Simulation summary

β-trisilicon tetranitride, Pb atom occupying a Si lattice site (PbSi), neutral charge state; hybrid DFT (HSE06) (remark: its small supercell probably lowers the symmetry); Pb-N bond length (3 nearest N atoms) 2.03 Å; k_stretch(Pb–N) for the 3 nearest N atoms 17.1 eV/Å²; 4th shortest Pb–N interatomic distance 2.05 Å; Pb–N stretching force constant for the 4th nearest N atom 15.3 eV/Å²
ZrCp2Cl adsorbed on Al-terminated D023-ZrAl3(110); r²SCAN+rVV10//rev-vdW-DF2 (remark: the same calculation in rev-vdW-DF2 missed its lab check; some starts fell apart, so it may be short-lived); E_form using solid Zr and CH₄, HCl and H₂ gases as references 8.00 eV
amorphous Ga-Zn oxide (Ga:Zn = 1:2), O atom (bonded to 1 Ga and 3 Zn; 3.98 Å from the defect) at an O vacancy holding one H (charge -1; as H on metal; the missing O was bonded to 1 Ga and 3 Zn; nearest metals Ga at 1.7 Å, Zn at 1.9 Å, Zn at 2.1 Å, Zn at 2.3 Å and Ga at 3.5 Å); HSE06 on r²SCAN geometries (remark: such values missed their lab check; a learned potential made the glass; metals trap two of the electrons, and in HSE06 such forms are almost never as stable as charge +1); C_Q (e²qQ/h) of ¹⁷O -2.82 MHz
Ru(0001) (clean), band of the C-H stretch of CH2 bonded to C and three Ru (the lower in wavenumber of 2 such; one mode per cell) at the reacting site after the step ZnEt* → Zn* + Et* (earlier: ZnEt2 dissociates at its bond to Et), cell area 1.0 nm²; DFT (PBEsol) (remark: such values missed their lab check in r2SCAN+rVV10; the product may have lower forms); harmonic vibrational frequency 2185 cm⁻¹
bilayer of MoSSe (Se-Mo-S from the bottom) over MoSSe (S-Mo-Se from the bottom) at the stacking midway between AbA BcB and AbA CaC, anion sites in capitals, lowest plane first, at a biaxial strain of -2%; HSE06-D3(BJ) on r²SCAN+rVV10 geometries (remark: not checked against measurements; sensitive to the layer spacing, which this method didn't relax); energy relative to AbA BcB stacking 24.20 meV per unit cell
bond scission of adsorbed Al(CH₃)Cl₂ that gives Al(CH₃)Cl* and Cl* on cobalt (0001); rev-vdW-DF2 (remark: further bonds break past the saddle); zero-point vibrational energy correction to the forward reaction barrier -0.01 eV
a-ZrO₂/a-Al₂O₃ stack, O atom (bonded to 3 Al at 1.73 to 1.83 Å; 4.3 Å from the defect's centre; 3.1 Å into the amorphous Al2O3 from the interface) at an O vacancy (charge 0; 0.5 Å into the amorphous Al2O3 from the interface) in a stack; HSE06 ΔSCF (remark: atoms' shifts narrowly missed their lab check; one small model of the interface; includes this model's interface dipole); ΔE_B(O 1s) referenced to the average line position inside the a-ZrO₂ layer without the defect 0.58 eV
hafnon (hafnium orthosilicate), La-vacancy pair (LaHf–VO), most stable configuration of each charge state; DFT (r2SCAN) (remark: not checked against measurements); transition level ε(-/+) measured from the VBM 2.83 eV; d(E_T − E_V)/dp, +1/-1 level -3 meV/GPa; ∂(E_CBM − ε(+1/-1))/∂P 28 meV/GPa
adsorbate-free TiN(100), one impact of a neutral 25 eV Cl atom, normal incidence, impact line 1.08 Å from a top N atom and 1.12 Å from a Ti atom 0.2 Å below the top, slab at 0 K, at peak force on the projectile; r²SCAN+rVV10 on r²SCAN geometries (remark: not checked against measurements; one trajectory, not a mean); relative potential energy (reference: substrate at rest, projectile far from the surface) 10.94 eV
In vacancy in the interface region of Al₂O₃ on In-terminated InP(001), depth 1.2 Å into InP from interface 1 (top cation-terminated InP(001)/Al₂O₃ interface), bonded to 2 O and 2 P; hybrid DFT (HSE06) (remark: one site in one model; this method missed its lab check); U_eff (q = -2) -0.11 eV
bare 4H-SiC(11-20), C atom (in CH3; bonded to 3 H, and to Si of the surface) of reacted InMe3 (split into CH3In (on C and Si), CH3 (on Si) and CH3 (on C)), coverage 0.93 per nm²; r²SCAN ΔSCF on r²SCAN+rVV10 geometries (remark: not checked against measurements; other products may be lower); C 1s BE shift relative to C coordinated to 3 H and one In in trimethylindium (TMI) vapor -0.65 eV; initial-state part of the C 1s shift relative to C bonded to 3 H and In in gaseous InMe3 0.66 eV; final-state (screening) part of the C 1s shift relative to C bonded to 3 H and In in gaseous InMe3 -1.31 eV
F_O in amorphous In-Ga-Zn-O (In:Ga:Zn = 2:1:2); HISS (remark: a learned potential made the glass; not checked against measurements; some of the neutral vacancies are shallow in r2SCAN, and may ionise in a larger cell); standard deviation over sites of the Fermi level, counted upwards from the conduction band minimum, at which the ion takes two electrons and parts into a neutral O vacancy and a distant ion (charge +1) 0.27 eV